{"formula": "half-Heusler HfIrBi", "sg": "F-43m, no. 216", "xc": "r2SCAN+rVV10", "theoretical band-gap energy [eV]": 0.0}
{"formula": "Pb4CdTe5", "sg": "R-3m, no. 166", "xc": "GFN1-xTB (tight binding)", "C44 [GPa]": 48.16, "Poisson's ratio (Hill)": 0.338, "polycrystalline longitudinal sound velocity [km/s]": 3.623, "transverse elastic wave velocity in the polycrystal [km/s]": 1.791, "elastic-constant Debye temperature T_D [K]": 192.8}
{"formula": "IrGe", "sg": "Pnma, no. 62", "xc": "MS-B86bl", "electronic density of states near the Fermi level (within about 0.2 eV) [states/eV per atom]": 0.539}
{"formula": "Ti3Pd3GeSi2", "sg": "P-62m, no. 189", "xc": "OFR2", "formation enthalpy [eV atom⁻¹]": -0.8}
{"formula": "BaCuAs", "sg": "P-6m2, no. 187", "xc": "HSE06 hybrid DFT", "theoretical direct gap E_g,dir [eV]": 1.321, "arithmetic mean of the Voigt and Reuss shear moduli [GPa]": 36.61, "E_Hill [GPa]": 89.47, "C11 [GPa]": 116.8, "C12 [GPa]": 32.31, "C13 [GPa]": 21.75}
{"formula": "Hf2Zr2Al3", "sg": "P6/mmm, no. 191", "xc": "SCAN", "electronic density of states near the Fermi level (within about 0.2 eV) [states/eV per atom]": 0.473}
{"formula": "Ti2Pt2AlSb", "sg": "I-42d", "xc": "HSE06 hybrid DFT", "theoretical band-gap energy [eV]": 1.5}
{"formula": "NaLiBe2P2", "sg": "P-3m1", "xc": "TASK", "hole effective mass m_h* harmonically averaged over directions [m_0]": 0.429}